Calculated properties

bare Cu(110) slab, inhibitor layer of aniline (bound by aniline → C6H6N* + ½ H2), 1.08 nm² supercell, coverage of 0.9 molecules/nm² / r²SCAN+rVV10 / work function φ: 3.73 eV
TiSi2 in Cmcm, substrate-free layer, 0.53 nm thick, parallel to the (001) plane, 3-atomic-layer-thick film / PBEsol on rescaled r²SCAN geometries (remark: this method missed its lab check on elements' work functions) / electron work function: 4.51 eV
initially bare RuO2(110), after replacing 7.7 O per nm² by 2 Cl each, 1.18 nm² cell / rev-vdW-DF2//r²SCAN+rVV10 (remark: a rebuilt layer, which a real surface needn't reach; its electronic state is in doubt) / E_vac − EF: 6.86 eV / ΔWF vs. unmodified surface: 1.09 eV
pseudomorphic Nb on bare TiN(100), 1 monolayer / r²SCAN+rVV10 / E_vac − EF: 4.52 eV / nearest-neighbour distance between first-layer atoms and substrate N atoms: 2.08 angstrom / mean Bader charge per first-layer atom: 0.20 e / absolute Hirshfeld spin moment per atom of the top layer: 0.00 μ_B / top-layer d-band centroid relative to the Fermi energy: 0.66 eV
an adlayer of CO on Si-terminated tetragonal MoSi2(112), 1.24 nm² cell / rev-vdW-DF2 (remark: the surface itself rearranges; lies above a mixture of thinner and denser layers in rev-vdW-DF2) / work function of the adsorbate-covered surface at 3.2 per nm²: 4.84 eV / average Bader charge per adsorbate at a coverage of 3.2 nm⁻²: -0.89 e / work function of the adsorbate-covered surface at 4.8 per nm²: 5.23 eV / average Bader charge per adsorbate at a coverage of 4.8 nm⁻²: -0.75 e
pseudomorphic Al on Rh(111), 2 monolayers / r²SCAN+rVV10 (remark: the slab's magnetism may be an artefact) / E_vac − EF: 3.88 eV / nearest-neighbour distance between first-layer atoms and substrate Rh atoms: 2.51 angstrom / absolute Hirshfeld spin moment per atom of the top layer: 0.00 μ_B
Al grown pseudomorphically on Hf(0001), 3 ML film / r²SCAN+rVV10 (remark: the slab's magnetism may be an artefact) / E_vac − EF: 4.35 eV / nearest-neighbour distance between first-layer atoms and substrate Hf atoms: 2.96 angstrom / absolute Hirshfeld spin moment per atom of the top layer: 0.00 μ_B
initially clean (100) surface of TiN after 1.4 N per nm² have each been replaced by 3 Cl, A = 0.71 nm² per surface cell / r²SCAN+rVV10 / E_vac − EF: 5.13 eV / ΔWF vs. unmodified surface: 2.33 eV
Mo(110) precovered with 0.5 ML O in threefold hollow sites (2×1), with 7.2 Cl/nm² then adsorbed, A = 1.12 nm² per surface cell / r²SCAN+rVV10 (remark: a rebuilt layer, which a real surface needn't reach; this method missed its lab check on level shifts) / E_vac − EF: 5.21 eV / ΔWF vs. unmodified surface: 0.04 eV
Ir in Fm-3m, substrate-free layer, 0.77 nm thick, parallel to the (100) plane, 4 atomic planes, ordered array of 6.7 O adatoms per nm² on the upper surface / DFT-r2SCAN (remark: this method missed its lab check on elements' work functions) / average work function of the top and bottom surfaces: 5.98 eV
NbAs in I41md, substrate-free layer, 0.68 nm thick, parallel to the (112) plane, 6 atomic layers thick, inequivalent surfaces, Nb termination on top / DFT-r2SCAN (remark: this method missed its lab check on elements' work functions; magnetic here, unlike the bulk, perhaps spuriously; counted from a Fermi level inside its gap) / average work function of the top and bottom surfaces: 4.20 eV
Ag in Fm-3m, free-standing 0.56 nm diameter [111] nanowire, 10 atoms per repeat / DFT-r2SCAN (remark: this method missed its lab check on elements' work functions; partly reconstructed from the ideal cut; may not be converged in k-points) / electron work function: 4.15 eV
Al(110) + 2.2 N/nm² (adsorbed on the bare surface), A = 0.90 nm² per surface cell / RPBE//r²SCAN+rVV10 (remark: a rebuilt layer, which a real surface needn't reach; r2SCAN+rVV10 missed its lab check on level shifts) / E_vac − EF: 4.01 eV / ΔWF vs. unmodified surface: -0.02 eV
pseudomorphic Ta/ZrN(100) with a clean substrate surface, 3 ML film / r²SCAN+rVV10 / E_vac − EF: 3.92 eV / nearest-neighbour distance between first-layer atoms and substrate N atoms: 2.18 angstrom / mean Bader charge per first-layer atom: 0.19 e / absolute Hirshfeld spin moment per atom of the top layer: 0.00 μ_B / top-layer d-band centroid relative to the Fermi energy: 0.85 eV
NH3* on Si/Ti-terminated Ti5Si3(0001), lateral cell area: 1.44 nm² / rev-vdW-DF2 (remark: the program warned about an electronic state) / work function of the adsorbate-covered surface at 0.7 per nm²: 3.94 eV / average Bader charge per adsorbate at a coverage of 0.7 nm⁻²: 0.05 e / work function of the adsorbate-covered surface at 2.8 per nm²: 2.65 eV / average Bader charge per adsorbate at a coverage of 2.8 nm⁻²: 0.00 e / work function of the adsorbate-covered surface at 4.2 per nm²: 2.25 eV / average Bader charge per adsorbate at a coverage of 4.2 nm⁻²: -0.03 e
CoSi2 in Fm-3m, free-standing 1.24 nm thick (100) film, 9 atomic layers, both faces Si-terminated, with 7.1 Cl atoms/nm² adsorbed in an ordered layer on the top face / DFT-r2SCAN (remark: this method missed its lab check on elements' work functions) / average work function of the top and bottom surfaces: 5.16 eV
Ru(10-15) slab with a NO adsorbate layer, lateral cell area: 1.35 nm² / rev-vdW-DF2 / work function of the adsorbate-covered surface at 0.7 per nm²: 4.94 eV / average Bader charge per adsorbate at a coverage of 0.7 nm⁻²: -1.08 e / work function of the adsorbate-covered surface at 3.0 per nm²: 5.49 eV / average Bader charge per adsorbate at a coverage of 3.0 nm⁻²: -0.78 e / work function of the adsorbate-covered surface at 4.4 per nm²: 5.68 eV / average Bader charge per adsorbate at a coverage of 4.4 nm⁻²: -0.64 e
F-covered NiAl(110) surface with Al/Ni termination (atomic F adlayer), lateral cell area: 0.94 nm² / rev-vdW-DF2 (remark: the surface itself rearranges; at best metastable in rev-vdW-DF2; may be far too high, as forms that rebuild the surface were set aside) / work function of the adsorbate-covered surface at 16.0 per nm²: 5.36 eV / average Bader charge per adsorbate at a coverage of 16.0 nm⁻²: -0.88 e
single Na adatom on suspended graphene containing a triple vacancy, adsorption site, 69-atom periodic sheet / r²SCAN+rVV10 / work function on the adatom side of the sheet: 4.16 eV
adlayer of CoCp on Co/Si-terminated CoSi(100), lateral cell area: 1.56 nm² / rev-vdW-DF2 (remark: the program warned about an electronic state) / work function of the adsorbate-covered surface at 1.3 per nm²: 4.22 eV / average Bader charge per adsorbate at a coverage of 1.3 nm⁻²: -0.23 e / work function of the adsorbate-covered surface at 4.5 per nm²: 4.32 eV / average Bader charge per adsorbate at a coverage of 4.5 nm⁻²: -0.27 e
Ti grown pseudomorphically on Al(110), 1-ML overlayer / r²SCAN+rVV10 / E_vac − EF: 4.03 eV / nearest-neighbour distance between first-layer atoms and substrate Al atoms: 2.73 angstrom / absolute Hirshfeld spin moment per atom of the top layer: 1.50 μ_B / top-layer d-band centroid relative to the Fermi energy: 1.08 eV
one Cs atom on free-standing graphene with a six-atom hole (one ring) whose 6 rim atoms each carry one F, where it lands, in a periodic sheet of 72 atoms / r²SCAN+rVV10 / work function on the adatom side of the sheet: 2.71 eV
initially bare NiSi(010), in the setting Pnma, whose b is the shortest axis, after adsorbing 3.5 H per nm², 1.13 nm² cell / RPBE//r²SCAN+rVV10 (remark: the starting surface has a lower form) / E_vac − EF: 4.69 eV / ΔWF vs. unmodified surface: 0.14 eV
single Zr atom on free-standing graphene with a C monovacancy, adsorption site, 71-atom periodic sheet / r²SCAN+rVV10 / work function on the adatom side of the sheet: 3.33 eV